Computed values

r2SCAN ΔSCF on r2SCAN+rVV10 geometries gives a surface Ti atom (bonded to 5 N, and to Cl of the adsorbate; 0.1 Å above the adsorbate-free surface's top heavy atom; one of 2 alike) beside reacted Cl2 (split into 2 × Cl (on Ti)) on clean TiN(100) surface (0.86 nm⁻² coverage) (remark: its lab check passed, but had no case like this; other products may be lower) a XPS chemical shift of Ti 2p3/2 from the substrate component of 0.62 eV, a Ti 2p3/2 CLS in the initial-state approximation, relative to the substrate peak of 0.69 eV and a final-state contribution to the Ti 2p3/2 core-level shift relative to the substrate peak of -0.07 eV.
PBEsol ΔSCF on r2SCAN+rVV10 geometries gives a surface Ti atom (bonded to H and 7 Si, and to C of the adsorbate; 0.1 Å below the adsorbate-free surface's top heavy atom) beside reacted Ta(NtBu)(NEt2)3 (split into C12H29N3Ta (on Si and Ti) and C4H10N (on Si and Ti)) on clean C54-TiSi2(001) slab (0.64 nm⁻² coverage) (remark: its lab check passed, but had no case like this; the thin slab distorts; the surface is metastable, as it has a lower form; other products may be lower) a XPS chemical shift of Ti 2p3/2 from the substrate component of 0.23 eV.
HSE06 ΔSCF on r2SCAN+rVV10 geometries gives a Ti atom (in C6H18N3Ti; bonded to 3 N, and to O of the surface) of the adsorbed product of the step O-H* + Ti(NMe2)4 → O-Ti(NMe2)3* + HNMe2 on hydroxylated (001) face of anatase-phase TiO2 bearing 4.7 terminal OH groups per square nanometer (0.78 nm⁻² coverage) (remark: its lab check passed, but had no case like this; the real surface's full reconstruction is left out; the product may have lower forms; less sure for a transition metal in a compound) a XPS chemical shift of Ti 2p3/2 from the substrate component of -2.85 eV.